Formula & Symmetry & System & Theory & Remark & Result \\
\hline
Ge(111) with one H bonded to every outermost Ge atom & - & etch step I(g) → I (on its neighbour Ge), with the surface's Ge-Ge (the named bond) parted, which frees GeI3 (the first reaction of I• near the Ge-Ge back bond of (*Ge)GeI3), 1.25 nm² cell & transition-state theory on r²SCAN+rVV10 & this method missed its lab check on barriers; a barrierless path may exist; a lower path may exist; another bond may react more easily; semilocal DFT tends to lower or remove radicals' barriers & log10 of the surface reaction rate constant in s⁻¹ at 25 °C, from the adsorbed state 0.0; log10 of the surface reaction rate constant in s⁻¹ at 250 °C, from the adsorbed state 5.4; log10 of the surface reaction rate constant in s⁻¹ at 600 °C, from the adsorbed state 8.3 \\
Mo & Im-3m & cleavage fracture on a (100) plane decorated with P_Mo substitutional defects, 2.52 P per nm² or 1 per 4 primitive cells of the plane, neutral cell, cut between atomic planes 1.58 Å apart & r2SCAN & r2SCAN probably overstates the clean faces' magnetism & cohesive stress at a rigid separation of 0.25 Å 29.5 GPa; cohesive stress at a rigid separation of 0.45 Å 37.8 GPa; cohesive stress at a rigid separation of 0.58 Å 39.0 GPa; cohesive stress at a rigid separation of 0.65 Å 38.7 GPa; cohesive stress at a rigid separation of 0.9 Å 35.1 GPa; cohesive stress at a rigid separation of 1.4 Å 24.4 GPa \\